DFT results

rev-vdW-DF2//r²SCAN+rVV10 run on clean tungsten (110) surface, methoxo(methyl)bis(methylcyclopentadienyl)hafnium adsorbed on a full inhibitor layer of pyridine (bound by pyridine → C5H4N* + ½ H2; 4.7 per nm²), supercell area of 1.48 nm² (remark: not checked against measurements) finished: ΔE_ads for the molecularly adsorbed state (negative = stable) = -0.60 eV
HSE06-D3(BJ)//r²SCAN+rVV10 run on methylated amorphous SiO2 (a model of SiOCH), with 2.8 Si-CH3 and 1.4 OH per nm², carrying the product of O-H* + Ru(cymene)(chd) → O-Ru(cymene)(chd·H)*, H2 adsorbed, supercell area of 1.45 nm² (remark: not checked against measurements; one patch of a glass that a learned potential made; the slab may have a lower form) finished: ΔE_ads for the molecularly adsorbed state (negative = stable) = -0.09 eV
rev-vdW-DF2//r²SCAN+rVV10 run on clean ruthenium (0001) surface, (benzene)(1,3-cyclohexadiene)ruthenium adsorbed on a full inhibitor layer of acetylacetone (enol) (bound by Hacac → C5H7O2* + ½ H2; 2.5 per nm²), supercell area of 1.57 nm² (remark: not checked against measurements) finished: ΔE_ads for the molecularly adsorbed state (negative = stable) = -0.76 eV
optB88-vdW//r²SCAN+rVV10 run on β-Si3N4(0001) with 6.0 OH/nm² and 6.0 NH/nm², H2 adsorbed on a full inhibitor layer of bis(dimethylamino)dimethylsilane (bound by SiMe2(NMe2)2 + H* → SiC4H12N* + C2H7N; 2.0 per nm²), supercell area of 1.50 nm² (remark: r2SCAN+rVV10 missed its lab check on layers' densities and losses; the slab has a lower form) finished: ΔE_ads for the molecularly adsorbed state (negative = stable) = -0.06 eV
ωB97M-V//r²SCAN+rVV10 run on a-Al2O3 (7.2 OH/nm²), tetrakis(dimethylamido)hafnium adsorbed on a full inhibitor layer of ethanol (bound by EtOH + OH* → C2H5O* + H2O; 5.4 per nm²), supercell area of 1.11 nm² (remark: not checked against measurements; one patch of a glass that a learned potential made; the slab has a lower form) finished: ΔE_ads for the molecularly adsorbed state (negative = stable) = -0.93 eV